{"formula": "Al₂HgTe₄", "sg": "P4̄2m", "xc": "HLE16", "calculated Eg [eV]": 1.31}
{"formula": "GaIn₃Mg₂O₈", "sg": "R3̄m", "case": "on the lattice of Cd2In3GaO8", "xc": "HSE06 hybrid DFT", "calculated Eg [eV]": 3.12}